Computed values

According to HSE06 hybrid DFT, Y_Hf–Nb_Hf in monoclinic hafnium(IV) oxide (No. 14) (charge -1, spin 1/2, about C1 symmetry, nucleus: Nb with 7 O at 2.00 to 2.26 Å, part of the defect and with the most spin) (remark: transition-metal guests' couplings missed their lab check; much of the isotropic part may be the PAW potential's error; the PAW potential put a test molecule's isotropic part far off; the orbital term is left out, and may be large) has an A_iso(⁹³Nb) of -254 MHz.